First-principles data

| Formula | Symmetry | Case | Method | E_vac − E_VBM [eV] |
|---|---|---|---|---|
| perovskite calcium metaplumbate(100) surface | - | film thickness 5.9 Å | r²SCAN | 6.01 |
| Sn2SrRb2Se4(100) surface | C2/m | film thickness 7.9 Å | LDA | 4.82 |